DFT results

Formula, Case, Functional, Remark, Result
amorphous HfO2 with 6.7 OH/nm², "reaction O-H* + Hf(OtBu)4 → O-Hf(OtBu)3* + tBuOH (Hf(OtBu)4 = tetrakis(tert-butoxo)hafnium) at a full inhibitor layer of acetic acid (bound by AcOH + OH* → C2H3O2* + H2O; 6.7 per nm²), less one molecule per cell,, 1.19 nm² cell, gas at 10 Pa", transition-state theory on r²SCAN+rVV10, "not checked against measurements; a higher saddle may lie on the way; a surface atom is drawn up, over an unknown barrier; an unconfirmed saddle; crowded by its periodic images; one patch of a glass that a learned potential made; with estimated vibrations", "activation energy for reaction out of the adsorbed state from the Arrhenius equation at 250 °C 1.29 eV; log10 of the frequency factor for reaction of the adsorbed molecule in s⁻¹ at 250 °C 13.1; log10 of the surface reaction rate constant relative to the adsorbed state, k in s⁻¹, T = 250 °C 0.7"
"TiN(111) covered by a complete O layer continuing the N sublattice, with H on one third of the O atoms", "reaction O-H* + MoO2Br2 → O-MoO2Br* + HBr, 0.93 nm² cell, gas at 10 Pa", transition-state theory on optB88-vdW//r²SCAN+rVV10, r2SCAN+rVV10 missed its lab check on sticking probabilities; crowded by its periodic images; the adsorbed molecule is an ion; the path was followed in a higher electronic state, "activation energy for reaction out of the adsorbed state from the Arrhenius equation at 250 °C 0.84 eV; log10 of the surface reaction rate constant relative to the adsorbed state, k in s⁻¹, T = 250 °C 4.4"
bare W(110), "reaction Zr(NMe2)4 → C8H23N4Zr* + H* (by C-H scission; Zr(NMe2)4 = tetrakis(dimethylamido)zirconium) at a full inhibitor layer of acetylacetone (enol) (bound by Hacac → C5H7O2* + ½ H2; 2.7 per nm²), less one molecule per cell,, 1.48 nm² cell, gas at 10 Pa", transition-state theory on optB88-vdW//r²SCAN+rVV10, not checked against measurements; with estimated vibrations, "activation energy for reaction out of the adsorbed state from the Arrhenius equation at 250 °C 0.33 eV; log10 of the surface reaction rate constant relative to the adsorbed state, k in s⁻¹, T = 250 °C 9.9; log10 of the reverse rate constant in s⁻¹ at 250 °C 3.1; decadic logarithm of the reaction probability per incident molecule at 250 °C -5.6"
amorphous SiO2 with 4.1 OH/nm², "reaction O-H* + Ru(EtCp)2 → O-Ru(EtCp)* + EtCpH (Ru(EtCp)2 = bis(ethylcyclopentadienyl)ruthenium) at a full inhibitor layer of 2,2,6,6-tetramethyl-3,5-heptanedione (enol) (bound by Hthd + OH* → C11H19O2* + H2O; 1.4 per nm²), 1.45 nm² cell, gas at 10 Pa", transition-state theory on r²SCAN+rVV10, not checked against measurements; one patch of a glass that a learned potential made; the reference layer relaxed to a lower form; the slab has a lower form; with estimated vibrations, "activation energy for reaction out of the adsorbed state from the Arrhenius equation at 250 °C 3.23 eV; log10 of the frequency factor for reaction of the adsorbed molecule in s⁻¹ at 250 °C 11.1; log10 of the surface reaction rate constant relative to the adsorbed state, k in s⁻¹, T = 250 °C -20.1; log10 of the reverse rate constant in s⁻¹ at 250 °C 5.8; Arrhenius desorption energy E_des of the gaseous product, T = 250 °C 1.31 eV; log10(A_des / s⁻¹) for the gaseous product at 250 °C 17.7"
amorphous Si3N4 surface with 4.3 F atoms and 4.3 NH groups per nm², "reaction N-H* + HfCp(NMe2)3 → N-Hf(C5H5)(NMe2)2* + HNMe2 (HfCp(NMe2)3 = (cyclopentadienyl)tris(dimethylamido)hafnium), 1.16 nm² cell, gas at 10 Pa", transition-state theory on r²SCAN+rVV10, this method missed its lab check on sticking probabilities; crowded by its periodic images; its edge-sharing tetrahedra may be unusually reactive; one patch of a glass that a learned potential made; other bonds change too; the adsorbed molecule has a nearly broken bond; the slab has a lower form, "activation energy for reaction out of the adsorbed state from the Arrhenius equation at 250 °C 0.59 eV; log10 of the frequency factor for reaction of the adsorbed molecule in s⁻¹ at 250 °C 12.5; log10 of the surface reaction rate constant relative to the adsorbed state, k in s⁻¹, T = 250 °C 6.8"
amorphous Al2O3 with 7.2 OH per nm², "reaction [C2H3O2]* + Ru(tmm)(CO)3 → [C2H3O2]Ru(tmm)(CO)2* + CO (Ru(tmm)(CO)3 = tricarbonyl(trimethylenemethane)ruthenium) at a full inhibitor layer of acetic acid (bound by AcOH + OH* → C2H3O2* + H2O; 5.4 per nm²), 1.11 nm² cell, gas at 10 Pa", transition-state theory on optB88-vdW//r²SCAN+rVV10, not checked against measurements; an unconfirmed saddle; one patch of a glass that a learned potential made; the reference layer relaxed to a lower form; the slab has a lower form; with estimated vibrations, "activation energy for reaction out of the adsorbed state from the Arrhenius equation at 250 °C 1.63 eV; log10 of the surface reaction rate constant relative to the adsorbed state, k in s⁻¹, T = 250 °C -3.7; log10 of the reverse rate constant in s⁻¹ at 250 °C 6.2; decadic logarithm of the reaction probability per incident molecule at 250 °C -15.6"
clean Ru(0001) surface, "reaction Ru(EtCp)2 → C14H17Ru* + H* (by C-H scission; Ru(EtCp)2 = bis(ethylcyclopentadienyl)ruthenium) at a full inhibitor layer of acetic acid (bound by AcOH → C2H3O2* + ½ H2; 7.6 per nm²), less one molecule per cell,, 1.57 nm² cell, gas at 10 Pa", transition-state theory on optB88-vdW//r²SCAN+rVV10, not checked against measurements; with estimated vibrations, "activation energy for reaction out of the adsorbed state from the Arrhenius equation at 250 °C 1.01 eV; log10 of the surface reaction rate constant relative to the adsorbed state, k in s⁻¹, T = 250 °C 3.1; log10 of the reverse rate constant in s⁻¹ at 250 °C 9.2; decadic logarithm of the reaction probability per incident molecule at 250 °C -8.5"